Calculated properties

At the PBE+D3 level, calcite-type ZnCO₃ shows a shear modulus (isotropic average) of 52.1 GPa, an orientation-averaged Young's modulus of 137 GPa, a Poisson's ratio of a randomly oriented polycrystal of 0.317, an elastic stiffness constant C11 of 245 GPa, an elastic stiffness constant C12 of 114 GPa and an elastic stiffness constant C13 of 77.0 GPa. According to optB86b-vdW, cubic Mg₂Pb in #225 has a shear modulus (isotropic average) of 25.1 GPa, an orientation-averaged Young's modulus of 61.5 GPa, a Poisson's ratio of a randomly oriented polycrystal of 0.225, an elastic stiffness constant C11 of 64.8 GPa, an elastic stiffness constant C12 of 23.4 GPa and an elastic stiffness constant C13 of 23.4 GPa. Measurements on Mg2Pb (Fm-3m) find a shear modulus of 28.3 GPa, a Young's modulus of 68.2 GPa, a Poisson's ratio of 0.21, a C11 of 71.7 GPa and a C12 of 22.1 GPa. At the RPBE level, cubic NaBrO₃ in #198 shows a shear modulus (isotropic average) of 10.8 GPa, an orientation-averaged Young's modulus of 26.8 GPa, a Poisson's ratio of a randomly oriented polycrystal of 0.240, an elastic stiffness constant C11 of 30.8 GPa, an elastic stiffness constant C12 of 10.4 GPa and an elastic stiffness constant C13 of 10.4 GPa. Measurements on it find a shear modulus of 16.68 GPa (cubic, single crystal, 298 K, Hill average of single-crystal constants, adiabatic, ultrasonic pulse), a Poisson's ratio of 0.265 (cubic, single crystal, 298 K, Hill average of single-crystal constants, adiabatic, ultrasonic pulse), a C11 of 54.78 GPa (single crystal) and a C12 of 19.1 GPa (cubic, single crystal, 298 K). According to PBE0, inverse spinel MgIn₂S₄ in #74 has a shear modulus (isotropic average) of 29.8 GPa, an orientation-averaged Young's modulus of 79.0 GPa and a Poisson's ratio of a randomly oriented polycrystal of 0.327. According to optB86b-vdW, KPb2Cl5 in P21/c (remark: it relaxed far from the starting structure) has a shear modulus (isotropic average) of 12.5 GPa, an orientation-averaged Young's modulus of 32.6 GPa, a Poisson's ratio of a randomly oriented polycrystal of 0.301, an elastic stiffness constant C11 of 46.1 GPa, an elastic stiffness constant C12 of 22.5 GPa and an elastic stiffness constant C13 of 22.6 GPa. Experimentally, it has a shear modulus of 14.3 GPa (monoclinic, G66 component) and a Young's modulus of 29.9 GPa (single crystal, E1, along axis 1, approximate). At the BLYP level, zinc-blende CdTe in #216 shows a shear modulus (isotropic average) of 13.1 GPa, an orientation-averaged Young's modulus of 34.1 GPa, a Poisson's ratio of a randomly oriented polycrystal of 0.305, an elastic stiffness constant C11 of 40.2 GPa, an elastic stiffness constant C12 of 23.7 GPa and an elastic stiffness constant C13 of 23.7 GPa. In experiments on CdTe (F-43m), the shear modulus is 13.9 GPa (polycrystal), the Young's modulus is 37 GPa (zincblende), the Poisson's ratio is 0.4, the C11 is 53.8 GPa (293 K) and the C12 is 38.4 GPa (zincblende, 77 K). At the vdW-DF3-opt2 level, double hexagonal close-packed La shows a shear modulus (isotropic average) of 17.8 GPa, an orientation-averaged Young's modulus of 44.0 GPa, a Poisson's ratio of a randomly oriented polycrystal of 0.233, an elastic stiffness constant C11 of 53.6 GPa, an elastic stiffness constant C12 of 19.4 GPa and an elastic stiffness constant C13 of 10.6 GPa. Experiment gives La (P63/mmc) a shear modulus of 15 GPa (298 K), a Young's modulus of 38.2 GPa and a Poisson's ratio of 0.288 (A3 (hexagonal)). According to AM05, β-FeB in #62 has a shear modulus (isotropic average) of 145 GPa, an orientation-averaged Young's modulus of 378 GPa, a Poisson's ratio of a randomly oriented polycrystal of 0.304, an elastic stiffness constant C11 of 402 GPa, an elastic stiffness constant C12 of 299 GPa and an elastic stiffness constant C13 of 205 GPa. When FeB (Pnma) is measured, the Young's modulus is 600 GPa (orthorhombic) and the Poisson's ratio is 0.15.